Computed values

DFT-PBEsol predicts that V₂Ti₂Si₃Ge in Pmm2 (uniaxially strained by -1.5% along [001]) has an average volume per atom of 13.7 Å³ per atom.
PET-OMat-S (machine-learned potential) predicts that CuInBr₃ in P2₁/c (remark: without LO-TO splitting) has a highest optical phonon frequency at Γ of 214 cm⁻¹.
SevenNet-l3i5 (machine-learned potential) gives tetragonal CsO2 in I4/mmm (+2% biaxial strain in the (001) plane, other dimensions held) a softest optical mode frequency at q = 0 (negative if unstable) of 78.29 cm⁻¹.
DFT-PBE predicts that TaFeCaPbO₆ in F4̄3m (remark: doubtful) has an average volume per atom of 12.0 Å³ per atom.